According to scalar-relativistic r2SCAN, a two-atom system of uncharged C and Al in free space (lowest electronic state found, positive if the Al end is positive) has a μ at 0.7 Å separation of 2.21 D, a μ at 0.8 Å separation of 2.33 D, a μ at 0.9 Å separation of 2.42 D, a μ at 1 Å separation of 2.51 D, a μ at 1.1 Å separation of 2.70 D and a μ at 1.2 Å separation of 2.99 D.
At the transition-state theory on optB88-vdW//r2SCAN+rVV10 level, MoCl5 adsorbed on a full inhibitor layer of benzaldehyde (bound by benzaldehyde → C7H5O* + ½ H2; 2.0 per nm²) on bare W(110) (1.48 nm² cell, gas at 10 Pa) (remark: not checked against measurements; with estimated vibrations) shows a log10 of the equilibrium fractional coverage by the intact molecule at 400 °C, ignoring reactions of -0.9.
According to HSE06 on r2SCAN+rVV10 geometries, a freestanding (110)-oriented tetragonal ZrO2 (P42/nmc) thin film with a thickness of 2 cation layers (indexed on a 3.6 × 3.6 × 5.2 Å cell, bare, held to its symmetry) (remark: this method missed its lab check; keeps its phase only while its symmetry is held; the k-mesh can miss a band edge) has an ionization energy from the bulk VBM averaged over both surfaces of 8.23 eV.
At the scalar-relativistic r2SCAN level, a two-atom system of uncharged Sr and Tl in free space (lowest electronic state found, relative to the separate atoms) (remark: not checked against measurements; lacks spin-orbit coupling, which matters here) shows a potential energy of interaction with the atoms 1.8 Å apart of 13.66 eV, a potential energy of interaction with the atoms 2 Å apart of 6.684 eV, a potential energy of interaction with the atoms 2.2 Å apart of 3.024 eV, a potential energy of interaction with the atoms 2.4 Å apart of 1.101 eV, a potential energy of interaction with the atoms 2.6 Å apart of 0.138 eV and a potential energy of interaction with the atoms 2.8 Å apart of -0.277 eV.
At the harmonic transition-state theory on optB88-vdW//rev-vdW-DF2 level, SiCl2CH3* → SiClCH3* + Cl* on Co(0001) (remark: the same calculation in rev-vdW-DF2 missed its lab check on barriers) shows a log10(k_f/s⁻¹) at 200 °C of 11.8, a log10(k_f/s⁻¹) at 300 °C of 11.9, a log10(k_f/s⁻¹) at 400 °C of 11.9 and a common logarithm of the rate constant of the back reaction in s⁻¹ per site, at 300 °C and unit coverages of 7.7.
At the HSE06 level, a Si dangling bond (backed by three Si, a model of the Pb1 centre) with added SH near the interface of Si4O5N2 on a Si(001) substrate (1.1 Å into the Si from interface 2) (remark: one site in one model; one charge is only metastable; a lower structure may be missing; the passivant also bonds to other atoms; this method missed its lab check) shows an energy of the +2/+1 charge transition level above the valence-band maximum of silicon of -0.27 eV.
According to DLPNO-CCSD(T)/CBS//B3LYP-D4 plus ωB97M-V/SMD solvation with no outer waters and a literature proton hydration energy, the aqueous equilibrium C6H6O ⇌ C6H5O⁻ + H⁺ (ligand, in any protonation state: phenolate) (remark: the same calculation in ωB97M-V/SMD missed its lab check; the method's mean absolute error on like measurements is 3.2 log units) has a pK_a at 25 °C of 16.5.
According to RPBE//rev-vdW-DF2, the reaction CCH2CHC* + O* → CCHCHC* + OH* on Ir(111) has an energy barrier measured from the isolated adsorbed reactants of 1.58 eV.